Crystal, Case, Functional, Remark, Mean effective coordination number of Ta, Mean bond length of Ta [Å], Mean Bader charge of Ta [e], Mean number of cations bound to N, Mean bond length of N [Å], Mean Bader charge of N [e]
isolated slab of 6 cation layers cleaved from bulk rutile TiO2 (P42/mnm) along the (110) plane, "2×1 cell, bare, doped with 1 Ta for Ti and 1 N for O per 38 Å² cell, dopants in the second cation layer", r2SCAN+rVV10, not checked against measurements, 5.6, 1.976, 2.88, 3, 1.910, -1.41